crystal  space group  system  theory  remark  surface energy per unit area [J/m2]
HfSnS4  Pc  (010) surface, 6.3 Å film  MACE-MPA-0 (machine-learned potential)  -  0.27
monoclinic PtPdGeSi  P21/m  (010) face, d_slab = 3.6 Å  PBE  -  0.95
orthorhombic NiGe  Pnma  (010) surface, 5.1 Å film  PBEsol  -  1.67
IrCo  P63/mmc  (10-10) surface, 4.6 Å film  SevenNet-0 (machine-learned potential)  not the ground state  1.64
rhombohedral ordered AlAs0.5Sb0.5  R3m  (11-20) face, d_slab = 10.5 Å  PBEsol  -  0.65
rhombohedral dibarium nitride (Ba2N)  R-3m  (10-11) face, d_slab = 13.4 Å  PBEsol  -  0.29
monoclinic Cu2Zn  C2/m  (100) face, d_slab = 7.9 Å  LDA  doubtful: it includes the strain energy of another functional's geometry  1.68
CaZnF4  Cmmm  (010) surface, 10.6 Å film  vdW-DF-cx  -  0.68